Computed values

tetragonal Hg1 Se1 Sn4 Te4 (I4mm) by r2SCAN meta-GGA -> mean atomic volume 30.9 A^3/atom
tetragonal F5 Pd1 Rb2 (P4/mmm), under biaxial strain of +2.4% in the (100) plane by BLYP -> density of states within about 0.2 eV of the Fermi energy 0.075 states/eV per atom
hexagonal C3 Ga5 N1 (P6₃mc), in the Al₅C₃N lattice by DFT (PBEsol) -> calculated smallest direct gap 0.610 eV
Sn3Pb3Si2 (P3m1), +1% biaxial strain in the (0001) plane by PET-OMat-S (machine-learned potential) -> softest optical mode frequency at q = 0 (negative if unstable) 18.47 1/cm
orthorhombic rubidium bisulfide (Cmcm) by r2SCAN meta-GGA -> lattice parameter along the a axis 4.962 angstrom, lattice parameter b 7.206 angstrom, cell parameter along the c axis 8.718 angstrom, ρ 2.526 g cm⁻³, mean nearest-neighbor separation 2.005 angstrom, minimum first-shell distance around S 1.347 angstrom
δ-Pd2Al3 (P-3m1), at 1.5 GPa by PET-OMAD-S (machine-learned potential) (remark: without LO-TO splitting) -> highest Γ-point phonon frequency 344 1/cm
rhombohedral ordered Cd₀.₅Hg₀.₂₅Zn₀.₂₅S (R3m), +3% uniaxial strain parallel to [11̄00] by PET-OMat-S (machine-learned potential) (remark: without LO-TO splitting) -> highest Γ-point phonon frequency 301 1/cm
cubic vanadium metal (Im3̄m), relaxed from bcc by r2SCAN meta-GGA -> K0 194 GPa [measured: bulk modulus 155.57 GPa (cubic, 298 K)]
tetragonal Ba1 Bi2 Ca2 O1 Sr1 (I4mm) by BLYP -> reciprocal of the direction-averaged inverse hole effective mass 0.217 m0, G_Hill 21.94 GPa, polycrystalline Young's modulus (Hill) 53.41 GPa, single-crystal elastic constant C11 68.33 GPa, single-crystal elastic constant C12 26.28 GPa
Pt4S7Te (R3m) by DFT-LDA -> softest optical mode frequency at q = 0 (negative if unstable) 78.41 1/cm
tetragonal As2 Sc1 Si2 Zr1 (P4mm) by DFT-LDA (remark: without LO-TO splitting) -> highest Γ-point phonon frequency 304 1/cm
cubic ordered Ta₀.₇₅Nb₀.₂₅CoGe (P4̄3m) by HSE06 hybrid DFT -> lattice parameter along the a axis 5.644 angstrom, ρ 10.73 g cm⁻³, mean nearest-neighbor separation 2.443 angstrom, minimum first-shell distance around Ta 2.444 angstrom, maximum first-shell Ta–neighbour separation r_max 2.444 angstrom
W2Ti (Cmcm) by DFT (PBEsol) -> softest optical mode frequency at q = 0 (negative if unstable) 120.9 1/cm
ScZrN2 (P4/mmm), -1.5% uniaxial strain along [110], other dimensions held by HISS -> density of states within about 0.2 eV of the Fermi energy 0.172 states/eV per atom, Fermi velocity averaged over the Fermi surface 11.05 10⁵ m/s, strain energy Es 4.444 meV atom⁻¹, stress along the uniaxial loading direction (positive for tension) -8.749 GPa
monoclinic ordered Cs₁.₅Rb₀.₅LiP (Pm), -1.5% uniaxial strain parallel to [100] by rev-vdW-DF2 -> calculated band-gap energy 0.85 eV
cubic Ca1 Cd3 (Pm3̄m) by PBEsol+D3(BJ) -> mean atomic volume 22.1 A^3/atom